Calculated properties

| Formula | Space group | Functional | Remark | Bulk-to-shear modulus ratio | v_l [km s⁻¹] | Transverse sound velocity [km s⁻¹] | Average speed of sound [km s⁻¹] | Debye temperature (Θ_D) [K] | Theoretical minimum κ_L [W m⁻¹ K⁻¹] |
|---|---|---|---|---|---|---|---|---|---|
| C6H2O2N2Cl2 | P-1, No. 2 | r²SCAN+rVV10 | - | 1.97 | 3.47 | 1.91 | 2.13 | 270 | 0.74 |
| Ag2GeSbTe4 | P2/m | r²SCAN+rVV10 | metallic, and in good metals electrons carry most of the heat | 2.32 | 3.66 | 1.91 | 2.14 | 214 | 0.47 |
| Rh6CuIn5 | Cmmm | DFT-r2SCAN | metallic, and in good metals electrons carry most of the heat | 2.34 | 5.01 | 2.61 | 2.92 | 346 | 0.90 |
| C1 O1 Sc6 Sn2 | Fm-3m, No. 225 | DFT-r2SCAN | metallic, and in good metals electrons carry most of the heat | 1.44 | 6.43 | 3.86 | 4.27 | 485 | 1.1 |
| M'-fergusonite HoTaO4 | - | DFT-r2SCAN | - | 2.08 | 5.36 | 2.90 | 3.23 | 420 | 1.2 |
| Sr3Ca2YTe6 | C2/m | r²SCAN+rVV10 | metallic, and in good metals electrons carry most of the heat | 1.61 | 3.99 | 2.33 | 2.58 | 238 | 0.46 |
| O11 Sn4 Sr4 | P1, No. 1 | DFT-r2SCAN | - | 1.62 | 5.43 | 3.16 | 3.51 | 432 | 1.1 |
| C22H24CuN6O10 | P-1, No. 2 | r²SCAN+rVV10 | - | 3.29 | 3.97 | 1.85 | 2.08 | 293 | 0.96 |
| Ag2 Al4 La3 | C2/m, No. 12 | DFT-r2SCAN | metallic, and in good metals electrons carry most of the heat | 1.64 | 4.50 | 2.61 | 2.89 | 297 | 0.64 |
| V3O5F3 | Cc | r²SCAN+U | - | 1.36 | 5.63 | 3.43 | 3.79 | 505 | 1.4 |
| C10H8ClN3O2 | P-1 | r²SCAN+rVV10 | - | 2.25 | 3.36 | 1.78 | 1.99 | 269 | 0.80 |
| RhCuZn6 | Pmm2 | DFT-r2SCAN | metallic, and in good metals electrons carry most of the heat | 2.55 | 4.77 | 2.42 | 2.71 | 340 | 0.95 |
| CH4N5Cl | Cc, No. 9 | r²SCAN+rVV10 | - | 2.69 | 3.87 | 1.93 | 2.16 | 287 | 0.85 |
| In2 Se4 Zn1 | P-42m, No. 111 | r²SCAN+rVV10 | - | 1.98 | 3.64 | 2.00 | 2.23 | 222 | 0.47 |
| SrIn2Te2Se2 | Cccm | r²SCAN+rVV10 | - | 2.86 | 2.77 | 1.35 | 1.52 | 141 | 0.30 |
| Mn1 Si1 Ti1 | P-62m, No. 189 | DFT-r2SCAN | metallic, and in good metals electrons carry most of the heat | 1.40 | 6.91 | 4.18 | 4.62 | 568 | 1.4 |
| Bi12 Fe1 O20 | I222, No. 23 | r²SCAN+U | - | 2.03 | 3.32 | 1.81 | 2.02 | 238 | 0.61 |
| SrCaCu2Sb2 | P-3m1 | DFT-r2SCAN | - | 1.44 | 4.39 | 2.64 | 2.92 | 298 | 0.63 |
| Ag1 In6 Sc5 | Immm, No. 71 | DFT-r2SCAN | metallic, and in good metals electrons carry most of the heat | 1.89 | 4.34 | 2.42 | 2.69 | 286 | 0.65 |
| Bi2 Ga1 Hf3 Zr3 | P-62m, No. 189 | DFT-r2SCAN | metallic, and in good metals electrons carry most of the heat | 1.93 | 4.21 | 2.33 | 2.59 | 274 | 0.62 |
| 1T-HfS2 | P-3m1 | r²SCAN+rVV10 | - | 1.42 | 3.54 | 2.13 | 2.36 | 249 | 0.55 |
| Hf2Mn3Ga | R-3m | DFT-r2SCAN | metallic, and in good metals electrons carry most of the heat | 1.17 | 4.61 | 2.91 | 3.21 | 377 | 0.91 |
| Ge2 S1 Te1 | P2_1/m, No. 11 | DFT-r2SCAN | - | 1.32 | 2.96 | 1.82 | 2.00 | 203 | 0.43 |
| Ba1 O3 Sn2 | Cmcm, No. 63 | DFT-r2SCAN | - | 2.27 | 3.57 | 1.88 | 2.10 | 228 | 0.54 |